DFT results

## (20-1) Mg(NO3)3 surface (space group Cc), O-terminated, with Mg, O and N beneath
r2SCAN results
workfunction: 8.33 eV

## La2Ni2In (space group P4/mbm), (201) surface, ending in Ni over La
r2SCAN results
workfunction: 2.85 eV

## (311) TaV4W surface (space group F-43m), Ta-terminated, with 3 V beneath
r2SCAN results
workfunction: 4.07 eV

## (10-12) La3P2Te surface (space group P-3m1), La-terminated, with LaP2Te beneath
r2SCAN+rVV10 results
workfunction: 2.89 eV

## (100) Gd3Co2Ge4 surface (space group C2/m), Gd-terminated, with Ge beneath
r2SCAN results
workfunction: 3.09 eV

## (21-31) La2Mn3Cu9P7 surface (space group P-6), P-terminated, with Cu2P, P and LaMnCu3 beneath
r2SCAN results
workfunction: 3.96 eV

## (001) La3Ni3Si7 surface (space group Amm2), terminated by a half layer of La, with Ni beneath
r2SCAN results
workfunction: 1.73 eV

## (10-10) UCoGa surface (space group P-62m), Ga-terminated, with Co beneath
r2SCAN results
workfunction: 4.31 eV

## BaIrZnGa2 (space group P4/mmm), (001) surface, ending in IrGa2 over BaZn
r2SCAN results
workfunction: 4.67 eV

## (11-21) LiEu4(CN2)3I3 surface (space group P6_3/mmc), N-terminated, with Eu2I beneath
r2SCAN results
workfunction: 2.43 eV

## (001) CuAg5 surface (space group P4/mmm), Ag-terminated, with Ag and Cu beneath
r2SCAN results
workfunction: 4.29 eV

## GdPtSb (space group F-43m), (100) surface, ending in GdSb over Pt
r2SCAN results
workfunction: 3.04 eV

## V5Ge3 (space group P63/mcm), (0001) surface, ending in half a plane of V over V3Ge3
r2SCAN results
workfunction: 3.85 eV

## (010) V4Si2C surface (space group Pbam), V-terminated, with C beneath
r2SCAN results
workfunction: 3.39 eV

## (110) Ni8Pd surface (space group I4/mmm), Ni2Pd-terminated, with 3 Ni beneath
r2SCAN results
workfunction: 4.91 eV

## (110) Nb2B3 surface (space group Cmcm), Nb-terminated, with Nb and B beneath
r2SCAN results
workfunction: 4.13 eV

## (100) ZrCu4Ag surface (space group F-43m), terminated by 2 Cu, with Zr beneath
r2SCAN results
workfunction: 4.50 eV

## (110) TbCu4In surface (space group F-43m), terminated by a half layer of Cu, with TbCu2In beneath
r2SCAN results
workfunction: 4.14 eV

## (10-10) YPdIn surface (space group P-62m), terminated by a half layer of YPdIn, with In beneath
r2SCAN results
workfunction: 3.85 eV

## (101) YPd2Si2 surface (space group I4/mmm), Y-terminated, with Pd beneath
r2SCAN results
workfunction: 2.52 eV

## (100) Co5Al4Ge surface (space group P4/mmm), Al4Ge-terminated, with 5 Co beneath
r2SCAN results
workfunction: 3.93 eV

## (101) HfRh4Zn3 surface (space group P4/mmm), terminated by a half layer of Rh, with 2 Zn beneath
r2SCAN results
workfunction: 4.67 eV

## (111) CsCl-type AgZn surface, Ag-terminated, with Zn beneath
r2SCAN results
workfunction: 4.11 eV

## La3SnO2 (space group I4/mmm), (001) surface, ending in half a plane of La over O
r2SCAN results
workfunction: 2.51 eV

## 4H-BaRhO3 (space group P63/mmc), (0001) surface, ending in BaO3 over Rh
r2SCAN results
workfunction: 4.18 eV

## (101) Ba2TaO4 surface (space group I4/mmm), Ba-terminated, with O beneath
r2SCAN results
workfunction: 2.19 eV

## (001) Bi3IrO7 surface (space group Cmcm), terminated by 2 O, with BiIr beneath
r2SCAN results
workfunction: 5.00 eV

## Sc6Zr2N (space group C2/c), (110) surface, ending in half a plane of Sc over Sc2N
r2SCAN results
workfunction: 2.95 eV

## (10-11) Ti2Ru3As2 surface (space group R3m), terminated by a half layer of As, with Ru, Ti, Ru, As and Ru beneath
r2SCAN results
workfunction: 4.14 eV

## (10-10) FeNb3S6 surface (space group P6_322), FeNb2S4-terminated, with FeNb2S4 beneath
r2SCAN results
workfunction: 4.53 eV

## (111) BaNiS2 surface (space group P4/nmm), Ni-terminated, with Ba beneath
r2SCAN results
workfunction: 3.99 eV

## (01-15) Zr2Al4C5 surface (space group R-3m), Al-terminated, with 2 C beneath
r2SCAN results
workfunction: 4.15 eV